## monoclinic HfO<sub>2</sub>, complex formed by hafnium-site lanthanum and hafnium-site indium, charge -1, spin 1/2, about C1 symmetry, nucleus: Hf with 7 O at 2.03 to 2.31 Å, 2.16 Å from the atom with the most spin
HSE06 results
remark: this charge is never the stable one
Voronoi spin population of the atom: 0.002 electrons
p-orbital spin population in the atom's PAW sphere: 0.001 electrons
d contribution to the site's PAW-sphere spin magnetisation: 0.001 electrons